First-principles data

Ba2GeSiZn2 (space group P-6m2); r2SCAN; density of states within about 0.4 eV of the Fermi level 0.295 states/eV per atom